Simulation summary

r2SCAN gives the (50-52) symmetric tilt grain boundary about the [1-210] axis in hcp Ru a minimum Ru-Ru distance of 2.45 angstrom.
r2SCAN gives a symmetric Σ9 (221)[1-10] tilt boundary with Ru-for-Al substitution in RuAl (CsCl prototype) (GB solute coverage = 1.25 atoms nm⁻²) a minimum Ru-Ru distance of 2.41 angstrom, a nearest-neighbor Ru-Al distance (shortest) of 2.74 angstrom, a Bader charge of the Ru solute of -0.71 e and a segregation-induced normal expansion of the grain boundary, relative to the undecorated boundary of 0.03 angstrom.